Computed values

HfSiO4 [I41/amd], interstitial H next to interstitial H, charge 0, C2 symmetry, local vibrational mode: the highest of 2, mainly a stretch of H-H by r2SCAN => mode frequency (harmonic) 4457 cm^-1, ω_harm (H → D at both defect H sites) 3153 cm^-1
amorphous In-Ga-Zn oxide (In:Ga:Zn = 4:1:1), In atom (bonded to 5 O; to 6 O without the defect; 2.83 Å from the defect) at an O vacancy (charge 0; the missing O was bonded to 3 In and 1 Ga; nearest metals Ga at 1.5 Å, In at 1.8 Å, In at 2.3 Å, In at 2.8 Å and In at 3.8 Å) by LAK on r2SCAN geometries (remark: such values missed their lab check, which had only other elements; a learned potential made the glass) => C_Q (e²qQ/h) of ¹¹⁵In 152 MHz
O interstitial near the amorphous Al2O3/amorphous InGaZn4O7 interface, within the a-Al2O3 film, 1.4 Å away from interface no. 2, (2 Al, 1 In)-coordinated at net charge +1, (2 Al, 1 In)-coordinated at net charge -2 by HISS (remark: one site in one model; shallow levels aren't counted; the defect moves or rebonds away from this site; its depth differs with its charge) => preferred charge state for a Fermi level at the valence band top of amorphous InGaZn4O7 1 e, charge state of lowest formation energy at the conduction band minimum of amorphous InGaZn4O7 -2 e
chlorinated α-Al2O3(0001), with 5.1 terminal Cl and 5.1 bridging OH per nm², etch step *AlCl + *OH + HCl(g) → *AlCl-Cl + H2O(g) (HCl turning OH into H2O), cell area 1.37 nm² by r2SCAN+rVV10 (remark: not checked against measurements) => ΔE‡ relative to the adsorbed state 1.38 eV, saddle-point energy relative to the separated reactants 1.19 eV
a-InGaZnO4 (low density, 5.53 g/cc), In atom (bonded to 5 O at 2.06 to 2.24 Å), pristine structure from quench run 6 by r2SCAN (remark: such values missed their lab check, which had only other elements; a learned potential made the glass) => C_Q (e²qQ/h) of ¹¹⁵In 177 MHz, η (EFG) 0.29
diamond (carbon), W at a substitutional site, lowest-energy configuration for each charge state by HSE06 => ΔV_rel (q = +1, E_F = E_V) 14.9 Å³, charge-state +1 relaxation volume, Fermi level pinned to the conduction band edge 15.7 Å³, (dE_f/dε_∥)_min over orientations, (001) biaxial strain, tension positive, q = +1, E_F = E_VBM -817 meV/%, maximum dE_f/dε over defect orientations for biaxial tensile strain in the (001) plane, q = +1, E_F at the VBM -673 meV/%, dE_f/dε for uniaxial stress ∥ [110] (ε > 0 in tension, q = +1, E_F = E_VBM, min. over orientations) -404 meV/%, max ∂E_form/∂ε for [110] uniaxial stress, tension positive, maximum taken over orientations, charge state q = +1, ε_F = VBM -333 meV/%
zirconium trialuminide (Al3Zr) [Pm-3m, #221], hop of a host Zr atom into an adjacent Zr vacancy, 4.09 Å hop along (1, 0, 0) in fractional coordinates by r2SCAN (remark: not checked against measurements; may depend on the cell's size; another atom leaves its site on the way) => migration energy E_m 5.40 eV
gaseous (CH2SiH3)2, name: 1,4-disilabutane by ωB97X-D3(BJ) => zero point energy (ZPE) 2.888 eV
gas-phase reaction MoOF4 + SiH(OSiH3)3 → MoH(OSi(OSiH3)3)F4, second reactant: a molecular model of a hydride; surface modeled: silica by transition-state theory with Eckart tunneling on PW6B95-D3(BJ)//ωB97X-D3(BJ) (remark: not checked against measurements) => log10 of the bimolecular rate constant in cm³/(molecule·s) at 100 °C (high-pressure limit) -31.5, log10 of the bimolecular rate constant in cm³/(molecule·s) at 200 °C (high-pressure limit) -28.1, log10 of the bimolecular rate constant in cm³/(molecule·s) at 300 °C (high-pressure limit) -25.8, log10 of the bimolecular rate constant in cm³/(molecule·s) at 400 °C (high-pressure limit) -24.2
monoclinic HfO2 [P21/c], N on O's site, charge +2, spin 1/2, on the O site with 3 Hf at a mean 2.08 Å, about C1 symmetry, nucleus: O with 3 Hf at 2.06 to 2.15 Å, 2.6 Å from the atom with the most spin by DD-PBE0 on HSE06 geometries => isotropic ¹⁷O HFCC -5.80 MHz, axial component of the ¹⁷O hyperfine tensor, (A∥ − A_iso)/2 -5.58 MHz, Voronoi spin population of the atom 0.034 electrons
gaseous InCl3(PH3), name: trichloro(phosphine)indium by PBE0-D3(BJ)//ωB97X-D3(BJ) (remark: not checked against measurements; DFT may falsely share the charge between the ion's pieces) => adiabatic ionization energy (AIE) with the cation as a loose complex of fragments 9.51 eV
(10-10) face of β-Si3N4, initially adsorbate-free, following HCl uptake of 6.8 molecules/nm², reaction HCl(g) → HCl(surface, split or whole), cell area 1.32 nm² by (RPA+rSE)@PBEsol//r2SCAN+rVV10 (remark: not checked against measurements; a rebuilt layer, which a real surface needn't reach) => mean differential reaction energy over the range from zero to this coverage -2.61 eV
TiO2:Mg,Sb (rutile, 1 Mg_Ti + 2 Sb_Ti in 8 f.u.), most stable arrangement identified, unstressed, Imm2 (No. 44) by r2SCAN+rVV10 (remark: not checked against measurements) => maximum atomic displacement of O relative to its ideal position 0.09 Å
In0.5Ga0.5P(001)-(2×2), H-covered, reaction H(g) + H* → H2(g) (abstraction by a radical) at a surface P atom, 1 H atom per dimer, A_cell = 1.28 nm² by rev-vdW-DF2//r2SCAN+rVV10 (remark: not checked against measurements; an electron probably moves on adsorption; one random arrangement of the alloy; the surface has already gained unpaired spins) => binding energy before reaction (negative if bound) -1.01 eV
bare Ir(111) facet, reaction N2H4 → NH2* + NH2* (dissociative adsorption), surface supercell of 1.02 nm² by transition-state theory on RPBE//r2SCAN+rVV10 (remark: r2SCAN+rVV10 missed its lab check on barriers) => log10(k/s⁻¹) from the adsorbed state at 100 °C 11.0, log10(k/s⁻¹) from the adsorbed state at 200 °C 11.4, log10(k/s⁻¹) from the adsorbed state at 300 °C 11.7, log10(k/s⁻¹) from the adsorbed state at 400 °C 11.9
gaseous TiC10H27N3Si in the saturated vapor over solid Ti2(C6H15NSi)2(NMe2)4 (C6H15NSi has SMILES CC[Si]([N-2])(CC)CC), molecular crystal, space group P21/c, 2 formula units per primitive cell by r2SCAN+rVV10//rev-vdW-DF2 (remark: the same calculation in rev-vdW-DF2 missed its lab check on differences between like compounds; melting and decomposition are ignored) => mol. frac. at temp. where VP is 1 Torr 4.9e-14
amorphous In-Ga-O with In:Ga = 1:1, Ga atom (neighbours O at 1.80, 1.83 and 1.86 Å; H at 1.70 Å; nearest metal Ga at 3.18 Å; 1.7 Å from the defect) at an O vacancy holding two H (charge +2; as one H on metal and a hydroxyl; the missing O was bonded to 1 In and 2 Ga; nearest metals Ga at 1.8 Å, Ga at 1.9 Å, In at 2.4 Å, Ga at 3.4 Å and In at 3.8 Å) by HSE06 on r2SCAN geometries (remark: such values missed their lab check; a learned potential made the glass; the sign means little, as η is near 1) => gallium-71 quadrupolar coupling C_Q 25.6 MHz, η (EFG) 0.90
wurtzite GaN containing 16.7 at.% yttrium relative to total cations, +1% biaxially strained (0001) film, disorder represented by a single Ga40Y8N48 SQS, concerted polarization flip through the flat-layered hexagonal structure by r2SCAN+rVV10 => V‡ per cation site 23.87 Å³, c/a at the transition state 1.510, theoretical VBM–CBM gap (at the transition state) 1.93 eV
bare Cu(111), full inhibitor layer of hexamethyldisilazane (bound by SiMe3(NHSiMe3) → Si2C6H18N* + ½ H2), 1.48 nm² cell, 2.7 molecules per nm² by r2SCAN+rVV10 (remark: this method missed its lab check on layers' densities and losses; the full layer is unfavourable at 200 °C and 100 Pa; this layer may not form) => layer-averaged reaction energy per molecule -0.14 eV, reaction energy for reinstating the most weakly bound molecule in the layer -0.26 eV
amorphous In-Ga-Zn-O (In:Ga:Zn = 10:1:1), O atom (neighbours In at 2.06 Å (which has 5 O), In at 2.11 Å (5 O), In at 2.11 Å (6 O); 2.98 Å from the defect) at an O vacancy holding one H (charge +1; as H on metal; the missing O was bonded to 4 In; nearest metals In at 2.1 Å, In at 2.2 Å, In at 2.3 Å, In at 2.6 Å and In at 3.5 Å) by r2SCAN ΔSCF (remark: not checked against measurements; a learned potential made the glass; without the cell's charged background, about 0.2 eV higher per unit of positive charge) => ΔE_B(O 1s) with respect to the pristine-film O average 0.01 eV
bare anatase TiO2(101), surface Ti atom (bonded to 5 O, and to N of the adsorbate; 0.8 Å below the adsorbate-free surface's top heavy atom; one of 2 alike) beside the adsorbed product of the step Hf(NMe2)4 → Hf(NMe2)3* + NMe2*, coverage 0.86 per nm² by r2SCAN on r2SCAN+rVV10 geometries (remark: the product may have lower forms) => Bader atomic charge q(Ti) in the electronic ground state 2.26 e
Ta at the coincidence interface of Ru(0001) with Ti-terminated TiN(111), one solute atom per 1.01 nm², matched at 16:13 surface cells, rotated by 13.9°, TiN strained by 0.3% and 0.3% by r2SCAN (remark: not checked against measurements; an idealized interface, with no sites tried inside the TiN; the conductor would break within itself first) => surface segregation energy, substitutional solute in bulk Ru to the TiN fracture surface, negative if bound 2.81 eV
Cl at the Σ11 (113)[1-10] symmetric tilt grain boundary in fcc Rh, substituting for Rh 1.3 Å from the boundary plane, one solute atom per 0.84 nm² by r2SCAN (remark: this method missed its lab check) => ΔE_seg (bulk Rh substitutional reference, negative = exothermic segregation) -0.82 eV
one Ta atom on unsupported monolayer h-BN with one missing B atom by rev-vdW-DF2 on r2SCAN+rVV10 geometries (remark: not checked against measurements; assumes that the spin changes freely; leaving the opening costs more) => through-sheet diffusion barrier from where the atom lands 1.16 eV
α-AlF3 [R-3c], Si on F's site by r2SCAN with HSE06 band edges (remark: an unsure finite-size correction; the host's gap may be too narrow) => (2+/3+) CTL above the VBM 4.69 eV, (2+/3+) CTL below the CBM 5.83 eV, (+/2+) CTL above the VBM 5.02 eV, (+/2+) CTL below the CBM 5.49 eV, (3−/2−) CTL above the VBM 10.17 eV, (3−/2−) CTL below the CBM 0.34 eV
Hg2Mg [I4/mmm, #139], structure optimized with r2SCAN by r2SCAN + Boltzmann transport with a constant mean free path (remark: this method missed its lab check; a component's sign depends on the scattering that is assumed; the bands' parts of the mean Hall coefficient nearly cancel, so unequal scattering could change even its sign) => ordinary R_H (B ∥ a, B → 0, 295 K) 0.925 ×10⁻¹⁰ m³/C, initial slope dρ_H/dB of the ordinary Hall resistivity at 295 K for B ∥ c (negative if electron-like) -2.10 ×10⁻¹⁰ m³/C, ordinary R_H at 295 K (low-field limit, directional average, negative if electron-like) -0.082 ×10⁻¹⁰ m³/C
gaseous ScMe2(OH), name: hydroxodimethylscandium by ωB97X-D3(BJ) => zero point energy (ZPE) 2.163 eV
sphalerite-type AlN with Zn and Si occupying 16.7% and 16.7% of the cation sublattice, respectively, unstressed, disorder represented by a single Al32Zn8Si8N48 quasirandom cell by r2SCAN+rVV10 => ECN of N 3.7, mean N bond length 1.868 Å
CCH2CH2C_ads on ruthenium (0001) by rev-vdW-DF2 (remark: this method missed its lab check) => formation energy with CH4(g) and H2(g) as reference states 2.76 eV
Pca2_1 ZrO2:Y with 6.25% Y on the cation sublattice and 1.56% compensating plus 1.56% uncompensated V_O on the O sublattice, zero stress, single Zr30Y2O62 SQS, single domain, axis 1 ∥ long axis, axis 3 ∥ P (fluorite reference) by LDA (remark: not checked against measurements) => C11 367 GPa, C22 374 GPa, C33 361 GPa, C23 132 GPa, C13 131 GPa, C12 160 GPa
amorphous In-Ga-Zn-O (In:Ga:Zn = 1:4:1), Ga atom (bonded to 4 O and 1 H; to 4 O without the defect; 1.79 Å from the defect) at interstitial H (charge -1; as H on metal; nearest metals Zn at 1.6 Å, Ga at 1.8 Å, Ga at 2.7 Å, Ga at 3.4 Å and Ga at 3.4 Å) by r2SCAN (remark: such values missed their lab check; a learned potential made the glass; usually not the lowest form at this charge) => gallium-71 quadrupolar coupling C_Q 9.7 MHz, η (EFG) 0.60
gaseous Ru(EtCp)Et, name: ethyl(ethylcyclopentadienyl)ruthenium by binary-encounter-Bethe (BEB) theory on Hartree-Fock orbitals with an ωB97M-V threshold (remark: not checked against measurements; Hartree-Fock's electronic state may differ from DFT's) => Maxwell-averaged electron ionisation rate coefficient ⟨σv⟩ at T_e = 2 eV 1.6e-15 m³/s, Maxwell-averaged electron ionisation rate coefficient ⟨σv⟩ at T_e = 3 eV 8.8e-15 m³/s, Maxwell-averaged electron ionisation rate coefficient ⟨σv⟩ at T_e = 5 eV 4.5e-14 m³/s, Maxwell-averaged electron ionisation rate coefficient ⟨σv⟩ at T_e = 10 eV 2.1e-13 m³/s